With PBEsol, we obtain for β-Ga2O3 (ε_biax = +2% in the (100) plane, all other strains zero) an average nearest-neighbor distance ⟨dNN⟩ of 1.887 Å, a shortest Ga–neighbor distance in the first coordination shell of 1.860 Å and a distance from Ga to its farthest first-shell neighbor of 2.129 Å. With PBEsol, we obtain for a sheet of ordered Ta0.75Nb0.25S2 (in-plane εxx = εyy = +2%) an average nearest-neighbor distance ⟨dNN⟩ of 2.471 Å, a thickness excluding van der Waals radii of 3.094 Å, a shortest S–neighbor distance in the first coordination shell of 2.465 Å and a distance from S to its farthest first-shell neighbor of 2.497 Å.